Calculated properties

Pd7Y3As4 [C2/m] | r²SCAN | elongation of the Wulff polyhedron 1 | ECS flatness 1.05 | fractional area of the dominant set of symmetry-equivalent faces on the Wulff polyhedron 23 % | weighted surface energy of the Wulff shape 1.132 J/m2 | E_form (5 nm NP) -0.824 eV/atom | particle sphericity from the Wulff construction 0.94
TaHfB2 [Amm2] | r²SCAN | elongation of the Wulff polyhedron 1.1 | ECS flatness 1.05 | fractional area of the dominant set of symmetry-equivalent faces on the Wulff polyhedron 38.2 % | weighted surface energy of the Wulff shape 3.11 J/m2 | E_form (5 nm NP) -0.537 eV/atom | particle sphericity from the Wulff construction 0.94